First-principles data

Within PET-MAD-S 1.6 (machine-learned potential), FeSi-type RuSi (P213) (+1% uniaxial strain along [110]) (remark: without LO-TO splitting) is found to have a top zone-centre optical mode of 406 1/cm.